First-principles data

Compound; Symmetry; System; Functional; Area fraction of {511} facets in the Wulff shape [%]
MgHf3N4; Pm-3m; face: (5 1 1); r2SCAN; 0.0
MgZr3N4; Pm-3m; face: (5 1 1); r2SCAN; 0.0